First-principles data

1. GaS monolayer/TaC(100) interface: r²SCAN+rVV10 with HSE06 band edges (remark: this method failed a lab check: a barrier's change between two contacts, against spectra) electron barrier 0.314 eV, hole barrier 2.96 eV
2. monolayer TiS3 on TaSe2: r²SCAN+rVV10 with HSE06 band edges (remark: this method failed a lab check: a barrier's change between two contacts, against spectra) electron barrier 0.816 eV, hole barrier 0.300 eV
3. Ta/BP(001) interface: r²SCAN with HSE06 band edges (remark: this method failed a lab check: a barrier's change between two contacts on one III–V crystal; this method failed a lab check: a barrier's change between two nitrides or other such compounds on Si or Ge) electron barrier 0.471 eV, hole barrier 1.48 eV
4. PrCd(100) contact on Ga₂S₃(010): r²SCAN+rVV10 with HSE06 band edges (remark: this method failed a lab check: a barrier's change between two metals on one substrate; 4f levels left out) electron barrier 0.957 eV, hole barrier 2.02 eV
5. Ag(111) contact on Ca₂ZnN₂(001): r²SCAN+rVV10 with HSE06 band edges (remark: this method failed a lab check: a barrier's change between two metals on one substrate) electron barrier 1.16 eV, hole barrier 0.443 eV
6. EuSi₂/AlAs(110) interface: r²SCAN with HSE06 band edges (remark: this method failed a lab check: a barrier's change between two contacts on one III–V crystal; this method failed a lab check: a barrier's change between two nitrides or other such compounds on Si or Ge) electron barrier 0.808 eV, hole barrier 1.19 eV
7. Al(110) contact on Cu₂ZnSiTe₄(110), lattice match 3: r²SCAN+rVV10 with HSE06 band edges (remark: this method failed a lab check: a barrier's change between two metals on one substrate) electron barrier 0.0619 eV, hole barrier 0.816 eV
8. Ni₃Sn₄(100) contact on rhombohedral Ga₂O₃(011̄2): r²SCAN+rVV10 with HSE06 band edges (remark: this method failed a lab check: a barrier's change between two metals on one substrate) electron barrier 1.03 eV, hole barrier 3.60 eV
9. PdSe₂ monolayer/TaC(100) interface: r²SCAN+rVV10 with HSE06 band edges (remark: the sheet didn't stay whole; this method failed a lab check: a barrier's change between two contacts, against spectra) electron barrier 0.778 eV, hole barrier 1.47 eV
10. PaN(111) contact on SiC₂N₄(111): r²SCAN+rVV10 with HSE06 band edges (remark: this method failed a lab check: a barrier's change between two metals on one substrate) electron barrier 1.94 eV, hole barrier 3.62 eV
11. Cr(110)/ZnGa₂O₄(001): r²SCAN+rVV10 with HSE06 band edges electron barrier 0.567 eV
12. Nd(0001) contact on ZnO(0001)B, lattice match 2: r²SCAN+rVV10 with HSE06 band edges (remark: this method failed a lab check: a barrier's change between two metals on one substrate; 4f levels left out) electron barrier -0.388 eV, hole barrier 2.91 eV
13. MoSi₂(001) contact on Ta₂O₅(110): r²SCAN+rVV10 with HSE06 band edges (remark: this method failed a lab check: a barrier's change between two metals on one substrate) electron barrier 1.11 eV, hole barrier 3.58 eV
14. Pt(111) contact on ScVO₄(101), lattice match 2: r²SCAN+rVV10 with HSE06 band edges (remark: this method failed a lab check: a barrier's change between two metals on one substrate) electron barrier 1.42 eV, hole barrier 2.72 eV
15. Co₂MnSi(110) contact on Ba₂ZnO₃(001): r²SCAN+rVV10 with HSE06 band edges (remark: this method failed a lab check: a barrier's change between two metals on one substrate) electron barrier 1.41 eV, hole barrier 3.05 eV
16. Zn(0001) on BaF2(110) (fluorite structure): r²SCAN+rVV10 with HSE06 band edges electron barrier 3.26 eV